Crystal, Space group, System, Theory, Remark, Result
MoRhPt, I4mm, "neutral Rh-on-Pt antisite defect (Rh_Pt), simulation box of 27 atoms", r2SCAN+SOC, -, mean density of states in a window of roughly ±0.4 eV centred on EF 0.743 states/eV per atom
1T-TiSSe, P3m1, "freestanding sheet, layer number N = 1", r2SCAN+D3(BJ), -, average nearest-neighbor distance ⟨dNN⟩ 2.460 Å; vertical height h between the lowest and highest atoms 2.932 Å; lattice constant a 3.471 Å
In4SiGeS2Te4, Amm2, -, TM, doubtful: it includes the strain energy of another functional's geometry, formation energy per atom -0.19 eV atom⁻¹
V3Mo3Si2, R32, "Sb substituting for Si, 1 in 8", DFT-LDA, doubtful: it includes the strain energy of another functional's geometry, substitution energy 1.58 eV
tetragonal YNbO4, I4_1/a, "Mn at the Nb position (Mn_Nb), 1 in every 10 substituted", GGA-PBEsol, -, net spin magnetic moment per cell 2 μB; maximum atom-resolved spin moment 1.482 μB
ordered In0.5Al0.5Sb(010) slab, Cm, t_film = 5.6 Å, GGA-PBEsol, doubtful, mean density of states in a window of roughly ±0.2 eV centred on EF 0.385 states/eV per atom
ZrSn4S2Se8, P3m1, "Te at the Se position (Te_Se) (site 5 of 8), 1 in every 24 substituted", r2SCAN+D3(BJ)-ATM, -, calculated largest spacing between adjacent energy levels near the Fermi level 0.573 eV; calculated electronic gap between occupied and empty levels 0.573 eV
KNaHg2Br6(11-20) slab, R-3, t_film = 14.2 Å, HSE06 hybrid DFT, -, IP 7.43 eV
Ba3InSe4Cl, I4/mcm, "neutral Li interstitial (Li_i), simulation box of 36 atoms", BLYP, doubtful, net spin magnetic moment per cell 0.000 μB; maximum atom-resolved spin moment 0.000 μB
In2Ga3AlAs6, P2, -, HSE06 hybrid DFT, -, calculated largest spacing between adjacent energy levels near the Fermi level 1.109 eV; calculated electronic gap between occupied and empty levels 1.109 eV
BaFeN3(010) slab, C2/m, t_film = 4.4 Å, r2SCAN meta-GGA, -, mean density of states in a window of roughly ±0.2 eV centred on EF 0.289 states/eV per atom; DOS spin polarization near EF 68.55 %; maximum atom-resolved spin moment 1.294 μB
MgCdPt4Ga2, Cmmm, -, GGA-PBEsol, doubtful: the cell and its end members may not have kept one structure, "energy of mixing ΔE_mix (reference states: MgPt2Ga and CdPt2Ga, both in space group I4/mmm) 3.770 meV/atom"
CdZn3S3Te(010) slab, Cm, t_film = 4.0 Å, r2SCAN meta-GGA, -, IP 6.26 eV
In4PAsSb2, Amm2, -, GGA-PBEsol, -, bulk modulus B 50 GPa
AgZnGa, I4mm, -, r2SCAN meta-GGA, -, lattice constant a 3.476 Å; lattice constant c 8.097 Å; D_calc 8.250 g/cm³; average nearest-neighbor distance ⟨dNN⟩ 2.689 Å; shortest interatomic distance 2.688 Å
Zr5GeSb3, P6_3/mcm, "Ga at the Ge position (Ga_Ge), 1 in every 4 substituted", GGA-PBEsol, -, mean density of states in a window of roughly ±0.4 eV centred on EF 0.462 states/eV per atom